First-principles data

single O2 molecule in an interstitial position in amorphous 1:5 Ga-Zn oxide, at a site beside a void where it rests at charge 0 as a triplet O2 molecule, with O bonded to Zn at 2.29 Å, and O bonded to Zn at 2.44 Å | hybrid DFT (HSE06) (remark: a learned potential made the glass; not checked against measurements, and a related check on crystals missed; one site in one model) | transition level below conduction band (0/-1) 0.86 eV
initially bare bixbyite-type Y2O3(111) after O → 2 Cl exchange at 6.2 O sites per nm², 1.94 nm² cell | HSE06//r2SCAN+rVV10 (remark: a rebuilt layer, which a real surface needn't reach) | shift of the vacuum level from the unmodified surface (against the potential deep in the slab) 2.46 eV
[Ga(H2O)6]³⁺(aq) + H2NSO3⁻(aq) ⇌ [Ga(H2NSO3)(H2O)5]²⁺(aq) + H2O, ligand, in any protonation state: sulfamate | LC-ωPBE-D3(BJ)/SMD//B3LYP-D4 with no outer waters (remark: the same calculation in ωB97M-V/SMD missed its lab check; the method's mean absolute error on like measurements is 8.8 log units) | log10 of the binding constant at 25 °C 4.4
Sr-doped polar orthorhombic ZrO2 (Pca2₁) with Sr on 3.12% of cation sites and charge-compensating vacancies on 1.56% of O sites, (111) film at -1% biaxial strain, one quasi-random Zr31SrO63 cell, uniform polarization reversal through the tetragonal structure | DFT-LDA (remark: the same calculation in r2SCAN+rVV10 missed its lab check; real films switch at far lower fields) | intrinsic coercive field from the path's steepest slope (forward) 7.9 MV/cm | intrinsic coercive field from the path's steepest slope (backward) 7.1 MV/cm
the first transition state in the aqueous cleavage of the Si-Si bond of SiH(OSiH3)2-SiH3 (a cluster model of silicon's native oxide) by F⁻, 3 further explicit waters, etchant at 1 mol/L, associative path; at this point: Si-F forms | B3LYP-D4/C-PCM | Si-Si distance (bond to the leaving group) 2.332 Å | magnitude of the imaginary frequency 44 cm-1 | Si-F distance (forming bond) 2.392 Å | angle between the forming bond and the bond to the leaving group 73 degrees
C on an interstitial site of the asymmetric 53° grain boundary (12,-10,-2,3)/(-4,-6,10,13) of hcp Ru, site ranked 24 of 123 from the most stable by a learned potential, 0.77 solute atoms per nm² | RPBE (remark: not checked against measurements) | segregation energy from its most stable site in bulk Ru (negative if bound) -0.69 eV
V_O–Cl complex near the a-Al2O3/a-InGaZnO4 interface, 1.5 Å into the amorphous InGaZnO4 from interface 1 | hybrid DFT (HSE06) (remark: one site in one model; a nearby site is lower; a lower state of another sort isn't counted; a lower structure may be missing; not checked against measurements) | binding energy (positive if bound) relative to a free Cl atom (Fermi level at the VBM of amorphous InGaZnO4) 0.88 eV | binding energy (positive if bound) relative to a free Cl atom (Fermi level at mid-gap of amorphous InGaZnO4) 2.19 eV | binding energy (positive if bound) relative to a free Cl atom (Fermi level at the CBM of amorphous InGaZnO4) 3.50 eV
tetragonal (P42/nmc) Hf0.5Zr0.5O2 doped with Si on 6.25% of the cation sites, plus uncompensated vacancies on 1.56% of the O sites, stress-free, one quasi-random Hf15Zr15Si2O63 cell | DFT-LDA (remark: not checked against measurements; the tetragonal cell is distorted, and is tetragonal only on average; the cell is held, and may deform if free) | mean optical permittivity 5.50
CH3CH(CH2)CH3* dissociation to CH3CH(CH)CH3* + H* on the (110) face of the γ phase of TiAl, Al-terminated | RPBE//rev-vdW-DF2 (remark: not checked against measurements) | reaction energy (each species adsorbed separately) 0.08 eV
electron-impact ion-pair formation from gas-phase InHBr2 giving InBr2⁺ and H⁻ | r2SCAN-D4//ωB97X-D3(BJ) (remark: not checked against measurements) | thermochemical threshold energy at 0 K 9.90 eV
PbZrO3 (perovskite), stress-free, space group R3c, pseudocubic axes a ≤ b ≤ c, single domain at 0 K and fixed strain | r2SCAN+rVV10 with PBEsol's Born charges and ε∞ (remark: not checked against measurements; the cell is polar, so this may be a frozen ferroelectric's response) | permittivity between fields of ±1 MV/cm (along b) 86.7 | polarization induced by 1 MV/cm (along b, in the stiffer sense) 5.63 μC/cm² | energy density stored at 1 MV/cm (along b, in the stiffer sense) 2.69 J/cm³ | polarization induced by 1 MV/cm (along b, in the softer sense) 9.54 μC/cm² | energy density stored at 1 MV/cm (along b, in the softer sense) 5.47 J/cm³
a-InGaZnO4 (low density, 4.75 g/cc), O atom (bonded to 1 In, 1 Ga and 1 Zn; 2.65 Å from the defect) at interstitial H (charge -1; as H on metal; nearest metals Ga at 1.6 Å, Zn at 2.4 Å, Ga at 3.3 Å, Zn at 3.4 Å and Zn at 3.5 Å) | LAK on r2SCAN geometries (remark: such values missed their lab check; a learned potential made the glass; usually not the lowest form at this charge) | quadrupole coupling C_Q of ¹⁷O 3.82 MHz
self-trapped holes (a peroxide at charge +2) in amorphous In-Ga-Zn oxide (In:Ga:Zn = 3:1:2), on atoms within a few Å of an O site at the top of the valence band, originally bonded to Zn at 1.95 Å, Zn at 2.00 Å, In at 2.08 Å, Zn at 2.39 Å | DFT (r2SCAN) (remark: a learned potential made the glass; not checked against measurements, and a related check on crystals missed; a single hole may be bound too weakly; one site in one model; the holes would rather be in the valence band) | transition level below conduction band (+1/0) 1.10 eV | transition level above valence band (+1/0) -0.12 eV
gaseous SiH2(NH2)2, name: diaminosilane | CCSD(T)//ωB97X-D3(BJ) (remark: not checked against measurements) | vertical ionization energy 9.81 eV | adiabatic ionization energy 9.12 eV
perovskite CaTiO3 with 2 Y for Ca and 1 Ca vacancy in 8 formula units, lowest arrangement found, stress-free, space group Pm, pseudocubic axes a ≤ b ≤ c | DFT (PBEsol) (remark: not checked against measurements; the perovskite cell's tilts and polarity may come from its cation order) | mean bond angle at the anions that join octahedra 151.9 degrees | largest deviation of a cell angle from 90° 1.4 degrees
shorted MIM capacitor with a wurtzite ZnO(0001) dielectric and Rh(111) electrodes, 8 cation planes thick, fcc Rh strained to fit the film, abrupt single-domain model | PBEsol on r2SCAN+rVV10 geometries (remark: the same calculation in HSE06 missed its lab check; carriers spilled into the film in r2SCAN+rVV10, so barriers and fields reflect a pinned band edge, not the interface) | electron barrier (interface that the polarization points away from) -0.61 eV | electron barrier (interface that the polarization points toward) 0.05 eV | hole barrier (interface that the polarization points away from) 1.31 eV | hole barrier (interface that the polarization points toward) 0.66 eV